loss of F⁻ from RuF₂(CO) on gas-phase electron attachment to leave neutral RuF(CO) / r2SCAN-D4//ωB97X-D3(BJ) (remark: not checked against measurements) / thermochemical reaction threshold ΔE(0 K): 1.17 eV
gas-phase EI fragmentation pathway AsFBr₂ + e⁻ → AsBr₂ + F⁺ + 2e⁻ / B2GP-PLYP-D3(BJ)//ωB97X-D3(BJ) (remark: not checked against measurements) / thermochemical reaction threshold ΔE(0 K): 21.74 eV